First-principles data

Task: estimate the PBEsol result for Rb2KAsCl3F3 [Fmm2] (remark: doubtful: the cell and its end members may not have kept one structure).
Answer: formation energy referenced to the Fm-3m phases of Rb2KAsF6 and Rb2KAsCl6 2.064 meV atom⁻¹